Calculated properties

[r²SCAN] Cs1 H4 O8 P2 Rb1 (No. 6) (remark: doubtful: it includes the strain energy of another functional's geometry): energy of mixing from CsH2PO4 and RbH2PO4 in the P21/m structure = 2.393 meV/atom